Simulation summary

LDA gives ScTiOsO6 [P312] a GBT spin-spiral twist rate of 559 ° per nm.
LDA+U predicts that Li12MnO7 [Pnma] has a GBT spin-spiral twist rate of 427 ° per nm.
LDA predicts that FeIr3 [P63/mmc] has a GBT spin-spiral twist rate of 444 ° per nm.
LDA+U predicts that Zn4MnO5 [R3m] has a GBT spin-spiral twist rate of 371 ° per nm.
LDA predicts that WFePt2 [I4/mmm] has a GBT spin-spiral twist rate of 0 ° per nm.
LDA gives GdFe3Si2 [P6/mmm] a GBT spin-spiral twist rate of 0 ° per nm.
LDA+U gives LiAgFeNbO5 [C2] a GBT spin-spiral twist rate of 264 ° per nm.
LDA+U predicts that In2RuSbO8 [P2/c] has a GBT spin-spiral twist rate of 339 ° per nm.